Computed values

KYSiS4 in P2_1, no. 4 | r2SCAN | me* (DOS) 2.4 mₑ | effective DOS Nc (T = 300 K) 9.6e+19 cm^-3 | energy separation between the two lowest conduction bands 0.35 eV | effective hole mass 2.0 mₑ | valence-band density-of-states effective mass 3.6 mₑ | effective density of states in the valence band at 300 K 1.7e+20 cm^-3
RhCu3Al4 in P4/mmm, no. 123 | r2SCAN | cell volume per atom 13.0 A^3/atom
Cs3InAs2 in Ibam, no. 72 | r2SCAN+rVV10 | energy spacing of the two uppermost valence bands 0.04 eV
SrNi2GeP in I4mm | r2SCAN | Im ε_inter at ħω = 3 eV 7.9 | Im ε_inter at ħω = 5 eV 6.7
Ti6WIn in R-3m | r2SCAN | average Ti Bader charge 0.74 e | average W Bader charge -2.73 e | average In Bader charge -1.70 e
Sc4PdPt3 in P4/mmm, no. 123 | r2SCAN | intensity reflection coefficient at 450 nm 17 % | intensity reflection coefficient at 550 nm 52 % | intensity reflection coefficient at 633 nm 60 % | intensity reflection coefficient at 650 nm 63 %
Ba2MgPt3Ge4 in P-4m2, no. 115 | r2SCAN | avg. Bader vol. (Ba) 24.3 Å³ | avg. Bader vol. (Mg) 6.8 Å³ | avg. Bader vol. (Pt) 25.6 Å³ | avg. Bader vol. (Ge) 20.7 Å³
Zr6NiSb2 in P-62m | r2SCAN | lightness (L*) 77 | CIELAB red-green coordinate a* 0.00 | CIE 1976 b* coordinate 5 | C*ab 5
Ca4BiSbN in I4mm, no. 107 | r2SCAN+rVV10 | abs. cross section per particle volume (small sphere in water, 400–700 nm) 1.9 μm²/μm³ | abs. cross section per particle volume (small sphere in water, 700–1350 nm) 18 μm²/μm³
TlAg2AuF8 in P-1, no. 2 | r2SCAN | conduction-band effective mass 0.63 mₑ
Sc6Sb3As2Se in C2/m, no. 12 | r2SCAN | avg. Im ε_inter for λ from 800 to 2500 nm 9.0
C20H20CuF6N4P in I-4, no. 82 | r2SCAN+rVV10 | avg. Bader vol. (N) 13.8 Å³ | avg. Bader vol. (H) 6.2 Å³ | avg. Bader vol. (Cu) 13.3 Å³ | avg. Bader vol. (C) 10.8 Å³ | avg. Bader vol. (P) 2.2 Å³ | avg. Bader vol. (F) 14.9 Å³